Crystal & Case & Method & Remark & Quadrupole coupling C_Q of ¹⁷O [MHz] \\
\hline
a-GaZnO (Ga:Zn = 1:2) & O atom (bonded to 1 Ga and 2 Zn; 3.28 Å from the defect) at interstitial H (charge +1; as a hydroxyl; nearest metals Zn at 2.3 Å, Ga at 2.4 Å, Ga at 2.8 Å, Zn at 3.0 Å and Zn at 3.1 Å) & LAK on r²SCAN geometries & such values missed their lab check; a learned potential made the glass; includes a lasting rearrangement of the glass & 4.92 \\
a-InGaZnO$_4$ at a low density of 4.75 g/cm³ & O atom (bonded to 2 In and 1 Ga; 2.93 Å from the defect) at interstitial H (charge -1; as H on metal; nearest metals In at 1.9 Å, In at 1.9 Å, Ga at 3.2 Å, Ga at 3.2 Å and Zn at 3.3 Å) & HSE06 on r²SCAN geometries & such values missed their lab check; a learned potential made the glass; usually not the lowest form at this charge; includes a lasting rearrangement of the glass; the sign means little, as η is near 1 & 5.18 \\